Formula	Symmetry	Case	Method	Remark	Result
2H-tungsten(IV) selenide	-	Siᵢ	DD-RSH-CAM	a lower state may be missing; a charge may not be stable; this method missed its lab check	transition level above valence band (0/-1) 0.86 eV; transition level below conduction band (0/-1) 0.65 eV; transition level above valence band (-1/-2) 0.86 eV; transition level below conduction band (-1/-2) 0.65 eV
amorphous HfO2	-	one Kr atom, at one cell's bottleneck, in a ring of 4 Hf and 4 O atoms, centred 1.99 Å from the nearest atom of the undisturbed glass, closest contact Kr to O 2.47 Å	r2SCAN+rVV10	a learned potential made the glass; bonds of the glass change; a lower path may be missing	length of the hop over the barrier 4.4 Å; largest net move of an atom of the glass in the hop over the barrier 1.6 Å; barrier of that single hop from its shallower side (at coarser settings) 1.37 eV; barrier of that single hop from its deeper side (at coarser settings) 2.02 eV
gas-phase reaction Ir(EtCp)(cod) + HF → IrF(cod) + EtCpH	-	cod: 1,5-cyclooctadiene	transition-state theory on PBE0-D3(BJ)	not checked against measurements; the saddle lies below the separated products; the barrier from the reactants' complex may be much higher	log10 of the rate per molecule in s⁻¹ under 100 Pa of the co-reactant (200 °C) -10.5; log10 of the rate per molecule in s⁻¹ under 100 Pa of the co-reactant (300 °C) -7.0; log10 of the rate per molecule in s⁻¹ under 100 Pa of the co-reactant (400 °C) -5.0
Si substituting for Al at the Σ5 (210)[001] symmetric tilt grain boundary in L12 Al3Sc	-	0.89 solute atoms per nm²	r²SCAN	-	shortest Si-Al distance 2.53 Å; shortest Si-Sc distance 2.82 Å; expansion normal to the boundary, relative to the clean one -0.04 Å
clean (110) surface of NiAl	-	reaction [C6H6N]* + Hf(NMe2)4 → NMe2* + [C6H6N]Hf(NMe2)3 (Hf(NMe2)4 = tetrakis(dimethylamido)hafnium) at a full inhibitor layer of aniline (bound by aniline → C6H6N* + ½ H2; 4.3 per nm²), less one molecule per cell,, A = 0.92 nm², P = 10 Pa	transition-state theory on r2SCAN+rVV10	not checked against measurements; crowded by its periodic images; from a constrained structure, not a true saddle; with estimated vibrations	log10 of the prefactor of the reaction from the adsorbed state in s⁻¹ (250 °C) 8.5; log10 of the rate constant of the reaction from the adsorbed state in s⁻¹ (250 °C) -11.9
a-GaZnO (Ga:Zn = 5:1)	-	O atom (neighbours Ga at 1.82 Å (which has 5 O), Ga at 1.83 Å (5 O), Zn at 1.97 Å (4 O); 2.44 Å from the defect) at an O vacancy holding two H (charge 0; as two H on metals; the missing O was bonded to 2 Ga and 2 Zn; nearest metals Zn at 1.8 Å, Ga at 2.0 Å, Ga at 2.1 Å, Zn at 2.3 Å and Ga at 3.3 Å)	LAK ΔSCF on r2SCAN geometries	not checked against measurements; a learned potential made the glass	core-level O 1s binding-energy shift (relative to its element's mean in the defect-free film) -0.49 eV
iridium (Ir)	Fm3̄m	free-standing [111] nanowire (d = 0.81 nm), 24 atoms/cell, 300 K, I ∥ wire axis	PBEsol + non-self-consistent spin-orbit coupling on rescaled r2SCAN geometries	not checked against measurements; functionals differ widely on its moments; the k-mesh may miscount a channel	ballistic conductance (Fermi level shifted by -0.2 eV) 2.60 G₀; ballistic conductance (Fermi level shifted by -0.1 eV) 2.56 G₀; ballistic conductance (Fermi level shifted by +0.1 eV) 2.20 G₀; ballistic conductance (Fermi level shifted by +0.2 eV) 2.72 G₀
NH₂/NH-terminated amorphous Si₃N₄ (4.3 NH₂/nm², 4.3 NH/nm²)	-	dichlorodimethylsilane adsorbed, A = 1.16 nm² per cell	ωB97M-V//r2SCAN+rVV10	not checked against measurements; one patch of a glass that a learned potential made; the slab has a lower form	molecular adsorption energy (negative if bound) -0.69 eV
non-crystalline SiOCN with 11 atom % H (represented by Si₄₀O₄₀N₁₈C₁₀H₁₄)	-	reaction Si-C + H2O → Si-OH + H-C of one molecule with one Si-C bond, at one 1.98 Å bond picked for a low transition state and for a low product, with the attacked Si bonded to 2 O, 1 N and 1 C, and the leaving C to 2 H and 2 Si at angles of 97°, 109° and 140° to the bond	r2SCAN+rVV10	barely checked against measurements; the glass is a bond-switching model; probably about 0.2 eV too low, to judge by coupled cluster on molecules	transition-state energy (relative to the free gas and the empty glass) 0.39 eV; activation barrier (from the molecule's lowest state beside the bond) 1.07 eV
4H-carborundum	P6₃mc	nearest-neighbor Oᵢ–Oᵢ pair, 4H polytype, charge 0, Cs symmetry, local vibrational mode: the highest of 4	HSE06 at r2SCAN's lattice	-	harmonic wavenumber 1212 cm-1
gas-phase dissociation Si(NH2)(OMe)3 → Si(NH2)(OMe)2 + OCH3	-	-	B2GP-PLYP-D3(BJ)//ωB97X-D3(BJ)	not checked against measurements	bond dissociation energy at 0 K 5.27 eV
aqueous conversion of [Cd(C2H6O7P2)(H2O)4] (octahedral, singlet, ligand bound by 2 phosphoryl O, protonated at alcohol O and phosphoryl O ×2) to [Cd(C2H6O7P2)(H2O)5] (octahedral, singlet, ligand bound by 1 phosphoryl O, protonated at alcohol O and phosphoryl O ×2)	-	balanced by liquid water; ligand, in any protonation state: 1-hydroxyethane-1,1-diphosphonate	LC-ωPBE-D3(BJ)/SMD//B3LYP-D4 with no outer waters	not checked against measurements	standard Gibbs energy change at 25 °C 15.8 kJ/mol
cobalt monoaluminide (CoAl)	Pm3̄m	Oᵢ diffusion, in 1 bar H₂O + 1 bar H₂, dilute limit assumed, compound phases excluded	PBEsol + harmonic transition-state theory on rescaled r2SCAN geometries and vibrations	not checked against measurements; run without spin, though r2SCAN would give the crystal moments; the barrier differs much at the rougher settings that chose the path	log10 of the permeability in atoms/(m s) (100 °C) -16.8; log10 of the permeability in atoms/(m s) (400 °C) -0.3; log10 of the permeability in atoms/(m s) (800 °C) 7.5
aluminium nitride (AlN)	-	Si_N, total magnetic moment 2 μB for q = +3 and 3 μB for q = +2	HSE06 + one-dimensional multiphonon theory	one charge is never the lowest (negative U); the spin is unsure; a lower electronic state was found; one vibration describes it poorly; the repulsion is overstated; such values missed their lab check badly, and real capture can be far faster	direct multiphonon capture cross-section at 300 K (hole capture at charge +2) 3.2e-19 cm²; direct multiphonon capture cross-section at 150 K (hole capture at charge +2) 8e-21 cm²; direct multiphonon capture cross-section at 450 K (hole capture at charge +2) 1.7e-18 cm²; direct multiphonon capture coefficient at 300 K (hole capture at charge +2) 3e-12 cm³/s; activation energy of the capture cross-section near 300 K (hole capture at charge +2) 0.12 eV
an isolated pair of neutral Ne and Ru atoms	-	lowest electronic state found, relative to the separate atoms	scalar-relativistic Hartree-Fock	not checked against measurements	interaction energy (0.5 Å apart) 879.7 eV; interaction energy (0.6 Å apart) 477.2 eV; interaction energy (0.7 Å apart) 273.9 eV; interaction energy (0.8 Å apart) 168.9 eV; interaction energy (0.9 Å apart) 109.3 eV; interaction energy (1 Å apart) 71.72 eV
CO on N's site in free-standing monolayer h-BN	-	-	r2SCAN+rVV10 + spin-orbit coupling	such values missed their lab check	transition level above valence band (+1/0) -0.26 eV; transition level relative to the vacuum level (+1/0) -6.30 eV; transition level above valence band (0/-1) 2.74 eV; transition level relative to the vacuum level (0/-1) -3.30 eV
CuPtAsS₂	Cmc2₁	r²SCAN meta-GGA geometry, axes labelled b, c, a from longest to shortest	PBEsol + Boltzmann transport with a constant mean free path	the same calculation in r2SCAN missed its lab check; its Fermi surface is small, so slight doping could change this greatly; it has a gap, or nearly one, in some functional, so may be no metal	ordinary weak-field Hall coefficient at 295 K (negative if electron-like) (field along a) -184 ×10⁻¹⁰ m³/C; ordinary weak-field Hall coefficient at 295 K (negative if electron-like) (field along b) -85.4 ×10⁻¹⁰ m³/C; ordinary weak-field Hall coefficient at 295 K (negative if electron-like) (field along c) -49.5 ×10⁻¹⁰ m³/C; ordinary weak-field Hall coefficient at 295 K (negative if electron-like) (averaged over directions) -106 ×10⁻¹⁰ m³/C
GaN(101̄0) fully covered by NH₂ on the top Ga sites and H on the top N sites, one per site	-	reaction N-H* + N-GaMe2* → (N)2GaMe* + CH4 (later ligand exchange; following N-H* + GaMe3 → N-GaMe2* + CH4; the grafted Ga is bonded to one N and one NH2 of the surface), A = 0.99 nm² per surface cell	r2SCAN+rVV10	not checked against measurements; other bonds change too	reaction energy (to the separated products) 0.73 eV; reaction energy (to the adsorbed products, before desorption) 0.58 eV; desorption energy of the gaseous product 0.15 eV
the gas-phase ion-pair formation e⁻ + i-C3F7CN → CF3CFCN⁻ + CF3⁺ + e⁻	-	parent molecule: heptafluoroisobutyronitrile	ωB97M-V//ωB97X-D3(BJ)	not checked against measurements	thermochemical threshold energy at 0 K 9.72 eV
Si(111), with one H on each top Si atom	-	etch step H2O2(g) → H2O (near the surface, with no covalent bond to it) + O (on a further Si and a further H), with the surface's Si-H parted (the first reaction of H2O2 near the Si-Si back bond of (*Si)Si(OH)3; once the site has reacted with 2 H2O), 1.15 nm² cell	HSE06-D3(BJ)//r2SCAN+rVV10 with a ωB97M-V cluster correction	not checked against measurements	adsorption energy before reaction (negative if bound) -0.56 eV; reaction energy (from the separated reactants to the product) -4.89 eV
rutile germanium oxide	P4₂/mnm	Co_Ge, lowest formation energy configuration for each q	r²SCAN	not checked against measurements	relaxation volume (charge -1, Fermi level at the valence band top) 0.3 Å³; relaxation volume (charge -1, Fermi level at the conduction band bottom) -7.9 Å³; slope of the formation energy with tensile biaxial strain in the (001) plane (charge -1, Fermi level at the valence band top) -3 meV/%; slope of the formation energy with tensile strain under uniaxial stress along [100] (charge -1, Fermi level at the valence band top) -1 meV/%
3C-SiC:Bi (F-43m, 0.926% of C sites, [Bi] = 4.5×10²⁰ cm⁻³)	-	periodic dopants in the neutral charge state, lattice vectors of the r2SCAN-relaxed undoped host, spin-orbit effects omitted	TASK on r2SCAN geometries	the same calculation in HSE06 missed its lab check	optical effective mass (undoped host with as many electrons in rigid bands) 0.308 m_e; unscreened plasma energy (undoped host with as many electrons in rigid bands) 1.42 eV
Mg at the Cu/SiO₂ coincidence phase boundary, (111) plane of Cu against the O-terminated (0001) plane of α-quartz SiO₂	-	lowest-energy interstitial site, 1 solute per 0.66 nm², 4:1 surface-cell coincidence, twist 0°, SiO₂ strain 2.8% and 2.8%	r²SCAN	not checked against measurements; an idealized interface, with no sites tried inside the SiO2	segregation energy from a substitutional site in bulk Cu (negative if bound) -2.03 eV
bare CoSi2(111), ending in a Si-Co-Si trilayer	-	C atom (bonded to 3 H and C) of intact adsorbed acetic acid, coverage 0.91 per nm²	r2SCAN ΔSCF on r2SCAN+rVV10 geometries	its lab check passed, but had no case like this; at best metastable, as a reacted form is lower; the hole is probably overscreened in this small cell; a charge-transfer final state, so the main line may lie higher	core-level C 1s binding energy (from the Fermi level, calibrated to one measured line) 286.18 eV